Crystal & Symmetry & Case & Functional & Remark & Result \\
\hline
isolated Mn adatom on Cu(111) under 3% biaxial tensile strain & - & - & PBEsol & the same calculation in r2SCAN+rVV10 missed its lab check on metal adatoms & energy of adsorption from the free atom (negative for stable adsorption) -2.862 eV \\
polar Pca2_1 Hf0.5Zr0.5O2(001) slab between the (110) faces of two molybdenum electrodes shorted together & - & 8 cation planes thick, ordered alloy, bcc Mo strained to fit the film, single domain, polarization counted from cubic fluorite, with In in place of all the outermost cations and 1/2 O removed for each outermost cation at its top interface & r2SCAN+rVV10 & not checked against measurements; an interface reacted; such voltages were far off in lab checks, mostly with the wrong sign & built-in voltage Vbi (top minus bottom electron barrier, D = 0) 1.54 V \\
indium gallium zinc oxide (InGaZnO4) & P2/m & Li dopant on a Zn site neighboring a Sn dopant on a Ga site, Ga and Zn ordered in rows, charge +1, spin 1/2, about C1 symmetry, nucleus: Zn with 4 O at 1.92 to 1.97 Å, 2.57 Å from the atom with the most spin & PBEsol on HSE06 geometries & the isotropic part lacks core polarization & ⁶⁷Zn Fermi contact parameter a -9.29 MHz; ⁶⁷Zn anisotropic hyperfine constant b (A∥ = a + 2b) 2.96 MHz \\
•C(C)_3 defect near the interface of SiO2 on diamond(111) & - & 0.7 Å into the diamond from interface 1, total charge +1, reaction: C-H + H on an anion → bare C + H2 & r²SCAN & one path at one site in one model; not checked against measurements & energy of the initial state relative to the neutral dangling bond alone, H2 in the gas and a hole at the valence edge of diamond -2.33 eV; energy of the transition state relative to the neutral dangling bond alone, H2 in the gas and a hole at the valence edge of diamond 0.69 eV; energy of the final state relative to the neutral dangling bond alone, H2 in the gas and a hole at the valence edge of diamond 0.32 eV \\
near-interface oxygen interstitial in Al2O3/4H-SiC(0001) & - & a-Al2O3 on 4H-SiC(000-1), C face, interface 2, 5.2 Å into the Al2O3, neighbours 2 Al at q = 0, 3 Al at q = -2 & HSE06 & one site in one model; this method missed its lab check & a_iso (17O, atom with the most spin, q = -1) -69.2 MHz \\
alpha-quartz GeO2 & P3121 & vacancy of O, net spin 1 μB at charge +1 and 0 μB at charge 0, in a metastable form at charge +1 & HSE06 & one charge is never the lowest (negative U); from an extrapolated curve; such barriers missed their lab check, and real ones can be far lower & classical barrier for electron capture at charge state +1 (configuration-coordinate diagram) 0.86 eV \\
amorphous In-Ga-Zn-O (In:Ga:Zn = 2:3:1) & - & O atom (bonded to 2 In, 1 Ga and 1 Zn; 3.29 Å from the defect) at an O vacancy holding one H (charge -1; as H on metal; the missing O was bonded to 3 In and 1 Ga; nearest metals Ga at 2.0 Å, In at 2.3 Å, In at 2.3 Å, In at 2.4 Å and Ga at 2.8 Å) & LAK on r2SCAN geometries & such values missed their lab check; a learned potential made the glass; it may ionize in a larger cell; metals trap two of the electrons, and in HSE06 such forms are almost never as stable as charge +1; includes a lasting rearrangement of the glass & NQCC C_Q for ¹⁷O -4.04 MHz \\
fluorine incorporated in place of oxygen in an amorphous oxide of In, Ga and Zn in the atomic ratio 2:1:1 & - & site bonds in the undoped host: Ga–O 1.84 Å, Zn–O 1.86 Å, In–O 2.14 Å, EF = E_VBM + Eg, atomic references ½F2 and ½O2 & HISS & a learned potential made the glass; not checked against measurements; one site in one model; includes a lasting rearrangement of the glass & formation energy in charge state +1 -0.95 eV \\
fivefold-coordinated site on GaF3(01-12) & - & reaction Ga* + DME(g) → Ga(DME)* (DME = 1,2-dimethoxyethane) at a top Ga atom (originally bonded to 5 F), 2.01 nm² surface cell & r2SCAN+rVV10 & not checked against measurements & ΔE_rxn for the ligand-uptake step -2.13 eV \\
InGaZnO4 (R3m) with Sb on 6.25% of the Ga sites (7.7×10²⁰ cm⁻³) & - & crystal with Ga and Zn in separate layers, periodic array of neutral dopants, at the undoped r2SCAN lattice, site symmetry 3m, no spin-orbit coupling & TASK on r2SCAN geometries & not checked against measurements & calculated band gap Eg of the undoped host 2.672 eV \\
clean α-Al2O3(0001) slab & - & surface Al atom (bonded to 6 O; 0.7 Å below the adsorbate-free surface's top heavy atom) beside reacted SiMe2Cl2 (split into C2H6ClSi (on O) and Cl (on Al)), surface coverage 0.73 nm⁻² & HSE06 ΔSCF on r2SCAN+rVV10 geometries & its lab check passed, but had no case like this; its calibration, in a metal, may not carry over; other products may be lower & Al 2p3/2 core-level binding energy (CLBE, from the surface's pre-adsorption vacuum level, aligned to one measured peak) 78.65 eV \\
Al(C2H5)3* → Al(C2H5)2* + C2H5* step on a mixed Al/Ni-terminated NiAl(110) slab carrying 1.2 co-adsorbed iPr-amd per nm² & - & 1.64 nm² cell, iPr-amd: N,N'-diisopropylacetamidinate & RPBE//rev-vdW-DF2 & the layer rearranges into a higher form than its reference, and a lower one may exist; an earlier saddle may be higher; the reactant is unbound in this method, so this means little & ETS − EIS, with the adsorbed reactant as initial state 0.93 eV \\
β-Ga2O3 & - & Ti dopant on a Ga site, charge 0, spin 1/2, on the Ga site with 6 O at a mean 2.00 Å, about Cs symmetry, nucleus: O with 2 Ga at 1.82 to 1.93 Å and 1 Ti at 2.01 Å, 2.01 Å from the atom with the most spin, mean of 2 alike & r2SCAN on HSE06 geometries & in a test radical the isotropic part was over 25% off the all-electron value & ¹⁷O A_iso 2.09 MHz; anisotropic part b of the ¹⁷O hyperfine interaction (A∥ = a_iso + 2b) -1.98 MHz \\
InGaZnO4:W (R3m) at a doping concentration of 7.7×10²⁰ cm⁻³ (6.25% of Zn replaced) & - & Ga–Zn layer-segregated crystal, periodically repeated neutral dopant, fixed undoped r2SCAN cell, 3m-symmetric site, no spin–orbit coupling & LAK on r2SCAN geometries & not checked against measurements & Fermi level referenced to the CBM in the charged, jellium-compensated undoped cell with as many conduction electrons 1.390 eV \\
gas-phase ligand exchange between TaH2Br3 and BH3 to form TaH3Br2 and BH2Br & - & - & PBE0-D3(BJ)//ωB97X-D3(BJ) & not checked against measurements & ΔH of reaction at 298 K 64.2 kJ mol⁻¹ \\
fluorinated bixbyite In2O3(111), with 3.4 F per nm² & - & reaction In(OCH3)2* + F* → In vacancy + InF(OCH3)2(g) at a top In atom (originally bonded to 3 O and 3 F), 1.78 nm² cell & RPBE//r2SCAN+rVV10 & not checked against measurements & etch product desorption energy 3.92 eV \\
dissociation of adsorbed Si2H6 into 2 adsorbed SiH3 on the Si-terminated TaSi2(10-12) surface precovered with 6.5 I per nm² & - & surface cell area 1.53 nm² & optB88-vdW//rev-vdW-DF2 & the same calculation in rev-vdW-DF2 missed its lab check on clean surfaces' barriers; the surface itself rearranges; the layer rearranges into a higher form than its reference, and a lower one may exist; the search may have missed a lower arrangement of the layer; any barrier to entering the layer is left out; no saddle, and the path may rise further & maximum energy along the proposed reaction path, relative to the gas-phase reactant 1.47 eV \\
SiMe3(NMe2) adsorbed on GaN(0001), with H on three in four of the top Ga atoms & - & coverage 0.95 per nm², intact & HSE06-D3//r2SCAN+rVV10 & not checked against measurements; the slab has an unscreened polarization field & Ead (negative values indicate attraction to the surface) -1.20 eV \\
CH3CH(CH3)OH* dissociation to CH3CH(CH3)O* + H* on CH2CHCHCH2/Mo(110) with 1.8 CH2CHCHCH2 species/nm² & - & surface cell area 1.12 nm² & harmonic transition-state theory on RPBE//rev-vdW-DF2 & the layer has a lower arrangement that the search missed; may be too fast, as any rise to the separated fragments isn't counted; the reactant is unbound in this method, so this means little & log10 of the forward rate constant in s⁻¹ at 200 °C 10.8; log10 of the forward rate constant in s⁻¹ at 300 °C 11.2; log10 of the forward rate constant in s⁻¹ at 400 °C 11.5 \\
a free-standing (112) film of 8 cation layers cut from tetragonal (P42/nmc) ZrO2 & - & indexed on a 3.6 × 3.6 × 5.2 Å cell, bare & r2SCAN+rVV10 & not checked against measurements; it may have no barrier to the lower form; only metastable; the k-mesh can miss a band edge & ionization energy averaged over both surfaces 6.36 eV; electron affinity χ (two-surface average) 2.38 eV \\
Ti-doped Pbcn HfO2 (12.5 cat.% Ti) & - & εxx = εyy = 0% referred to the polar phase's (001) plane, this phase's own lowest-energy orientation, one SQS realization, Hf28Ti4O64 & r2SCAN+rVV10 & - & volume per cation 36.16 Å3; σin-plane, mean (+ tensile, − compressive) 5.9 GPa \\
SiH2Cl2 adsorbed on Ni-terminated δ-Ni2Si(100) (axes b < a < c) precovered with 22.9 Ni per nm² & - & 1.05 nm² cell & rev-vdW-DF2 & an adsorbed state may be short-lived; it may split as it lands & q_Bader(ads) 0.02 e; work function shift upon adsorption -0.84 eV; largest harmonic frequency of the adsorbed species 2217 cm⁻¹ \\
a shorted capacitor of tetragonal (P4mm) KNbO3 (001) between TiN(001) electrodes & - & 16 cation planes thick, ending in NbO2 below and KO above, rock-salt TiN strained to fit the film, started as one domain, polarized away from the top interface & PBEsol on r2SCAN+rVV10 geometries & the same calculation in HSE06 missed its lab check; the electrode is strained by up to 6.0%; sensitive to the k-mesh; carriers spilled into the film in r2SCAN+rVV10, so barriers and fields reflect a pinned band edge, not the interface & electron barrier height for polarization directed away from the interface -0.43 eV; EC − EF at the interface that the polarisation points towards -0.34 eV; hole barrier height for polarization directed away from the interface 1.98 eV; hole barrier height for polarization directed toward the interface 1.89 eV \\
β-Si3N4 & - & C dopant on a N site neighboring H in an interstitial position, N site, CN = 3 (Si), d_avg = 1.74 Å, M = 1 μB (q = -1), 0 μB (q = -2), metastable at q = -1 & HSE06 & one charge is never the lowest (negative U); the pair isn't bound at some charges; such energies were too low in their lab check & E_opt (vertical), electron photoionization to the conduction band from charge -2 4.02 eV; photon energy of vertical emission on hole capture at charge -2, if radiative 1.75 eV \\